crystal & symmetry & theory & total magnetic moment per atom [μB per atom] \\
\hline
MnRh & Pm-3m, cubic & r²SCAN+rVV10 & 2.08 \\